{"formula": "As2 Hg1 Sn1", "sg": "I-42d", "case": "(100)-oriented surface", "xc": "RPBE", "E_surf [J/m^2]": 0.2}
{"formula": "ruarsite (RuAsS)", "xc": "HSE", "calculated E_g (direct) [eV]": 1.94, "calculated SOC-corrected band gap [eV]": 1.56, "lab value": "optical gap 1.2 eV (arsenopyrite type, 298 K, approximate, diffuse reflectance)"}
{"formula": "CuZn2GaTe4", "sg": "I-42m", "case": "neutral Te vacancy, Te-rich", "xc": "r²SCAN", "ΔE_f [eV]": 2.9}
{"formula": "Fe64 In1 Si63", "sg": "Pm-3m", "xc": "r²SCAN", "magnetic moment [μB/atom]": 0.0}
{"formula": "Mn1 Mo1 Zr1", "sg": "Imma", "xc": "r²SCAN", "average energy of a set of vacancies [eV]": 3.17}
{"formula": "Nd3 Pt2", "sg": "R-3", "case": "(21-31)-oriented surface", "xc": "r²SCAN+rVV10", "E_surf [J/m^2]": 1.2}
{"formula": "RhGeTe4", "sg": "C2/m", "xc": "r²SCAN+rVV10", "calculated E_gap [eV]": 0.0}
{"formula": "Ca1 Co1 O1 S1", "sg": "P63mc", "case": "(11-20)-oriented surface", "xc": "r²SCAN+U", "E_surf [J/m^2]": 0.9}
{"formula": "La3 Sb5 Zr1", "sg": "P63/mcm", "xc": "r²SCAN+rVV10", "magnetic moment [μB/atom]": 0.0}
{"formula": "S2 Si1", "sg": "P63mc", "case": "(0001)-oriented surface", "xc": "band alignment in G0W0 (on r²SCAN's bands)", "IP (G0W0) [eV]": 7.52, "G0W0 electron affinity of the most stable surface [eV]": 5.00}
{"formula": "ScZrRu2", "sg": "Fm-3m", "xc": "r²SCAN", "crystallographic density D_x [g/cm^3]": 8.39, "E_compound − E_competing phases [meV/atom]": -10, "cohesive energy E_c [eV/atom]": 6.28, "density of states at the Fermi level [per eV per atom]": 0.39}
{"formula": "Ga1 Sc2 Te1", "sg": "Cmcm", "xc": "GGA-PBEsol", "bulk modulus B_0 [GPa]": 74}